Calculations on a (110) slab of Cu₃Ag (P4/mmm) (7.6-Å-thick slab) with DFT (PBEsol) yield an electron work function of 4.53 eV.
With DFT (PBEsol), we obtain for a (101) slab of Sn₄AgPd (P4/mmm) (3.8-Å-thick slab) an electron work function of 4.30 eV.
With DFT (PBEsol), we obtain for a (100) slab of Pt₃YP (I4mm) (7.9-Å-thick slab) an electron work function of 4.19 eV.
Calculations on a (110) slab of Pd₄ZrCa₃ (P4/mmm) (7.2-Å-thick slab) with HISS yield an electron work function of 3.31 eV.
With HSE06 hybrid DFT, we obtain for a (100) slab of Au₂RhSc (I4/mmm) (5.8-Å-thick slab) an electron work function of 4.41 eV.
Calculations on a (112̄0) slab of ZnAu₄LaMg₂ (R3̄m) (11.3-Å-thick slab) with HSE06 hybrid DFT yield an electron work function of 3.86 eV.
Calculations on a (112̄0)-oriented film of Zn₆Ir₂Mg (thickness ≈ 7 Å, indexed as {10-10} in the underlying hexagonal cell) with MS-PBEl yield an electron work function of 4.04 eV.
With r²SCAN+SOC, we obtain for a (110) slab of InPtZr (F4̄3m) (6.7-Å-thick slab) an electron work function of 3.93 eV.